{"compound": "C15H17N3O2S", "space_group": "P-1", "method": "r2SCAN+rVV10", "2p orbital population per N atom (occupied states)": 2.9, "DOS-weighted average of E − E_VBM over occupied N 2p states [eV]": -6.95, "3p orbital population per S atom (occupied states)": 4.4, "DOS-weighted average of E − E_VBM over occupied S 3p states [eV]": -1.56}
{"compound": "KAc2US6", "space_group": "R3", "method": "r2SCAN+rVV10", "3p orbital population per K atom (occupied states)": 6.0, "DOS-weighted average of E − E_VBM over occupied K 3p states [eV]": -12.82, "6d orbital population per Ac atom (occupied states)": 1.7, "5f orbital population per Ac atom (occupied states)": 0.5, "DOS-weighted average of E − E_VBM over occupied Ac 5f states [eV]": -2.65, "6d orbital population per U atom (occupied states)": 2.6}
{"compound": "C9H17NO2", "space_group": "P-1", "method": "r2SCAN+rVV10", "2p orbital population per N atom (occupied states)": 4.1, "DOS-weighted average of E − E_VBM over occupied N 2p states [eV]": -4.87}
{"compound": "YNiSi", "space_group": "I41md", "method": "DFT-r2SCAN", "4d orbital population per Y atom (occupied states)": 2.1, "DOS-weighted average of E − EF over occupied Y 4d states [eV]": -2.46, "3d orbital population per Ni atom (occupied states)": 8.9, "DOS-weighted average of E − EF over occupied Ni 3d states [eV]": -2.06, "3p orbital population per Si atom (occupied states)": 3.2, "DOS-weighted average of E − EF over occupied Si 3p states [eV]": -2.72}
{"compound": "SrAl3", "space_group": "Pmmn", "method": "DFT-r2SCAN", "3p orbital population per Al atom (occupied states)": 2.3, "DOS-weighted average of E − EF over occupied Al 3p states [eV]": -3.02}
{"compound": "ScTiBe2Si2", "space_group": "P-3m1", "method": "DFT-r2SCAN", "3d orbital population per Sc atom (occupied states)": 1.9, "DOS-weighted average of E − EF over occupied Sc 3d states [eV]": -1.83, "3d orbital population per Ti atom (occupied states)": 2.9, "DOS-weighted average of E − EF over occupied Ti 3d states [eV]": -1.95, "3p orbital population per Si atom (occupied states)": 2.9, "DOS-weighted average of E − EF over occupied Si 3p states [eV]": -3.39}
{"compound": "NiCu5", "space_group": "Amm2", "method": "DFT-r2SCAN", "3d orbital population per Ni atom (occupied states)": 9.0, "DOS-weighted average of E − EF over occupied Ni 3d states [eV]": -1.41, "3d orbital population per Cu atom (occupied states)": 9.8, "DOS-weighted average of E − EF over occupied Cu 3d states [eV]": -3.00}
{"compound": "La6Te3SeS2", "space_group": "C2/m", "method": "r2SCAN+rVV10", "5d orbital population per La atom (occupied states)": 2.2, "4f orbital population per La atom (occupied states)": 0.2, "DOS-weighted average of E − EF over occupied La 4f states [eV]": -2.28, "5s orbital population per Te atom (occupied states)": 1.6, "DOS-weighted average of E − EF over occupied Te 5s states [eV]": -12.06, "5p orbital population per Te atom (occupied states)": 4.4}